We ran transition-state theory on HSE06-D3(BJ)//r²SCAN+rVV10 (no better than guessing on published processes) on the initial uptake of tricarbonyl(trimethylenemethane)ruthenium after the inhibitor (dimethylamino)trimethylsilane (100 Pa; a full layer wherever it stays) on (100)-oriented Cu2O carrying 5.6 OH/nm² in bridge sites (simulating copper's native oxide) relative to an amorphous SiO2 substrate carrying 4.1 OH/nm² (gas-phase precursor at a pressure of 10 Pa) (remark: r2SCAN+rVV10 missed its lab check on sticking probabilities; first steps on ideal surfaces, not a film's selectivity; one patch of a glass that a learned potential made; the limits are for a further step that takes 1 s or no time; the reference surface relaxed to a lower form; the slab has a lower form; this approach missed its lab check on selectivity; uptake on SiO2 is rough; uptake on oxidised Cu may be too low) and found that its lower bound of log10 of the oxidized-Cu-to-SiO2 uptake-rate ratio at 150 °C is -11.2, its lower bound of log10 of the oxidized-Cu-to-SiO2 uptake-rate ratio at 250 °C is -9.0, its upper bound of the log10 uptake-rate ratio of oxidised Cu to SiO2 at 150 °C is -7.3 and its upper bound of the log10 uptake-rate ratio of oxidised Cu to SiO2 at 250 °C is -5.1.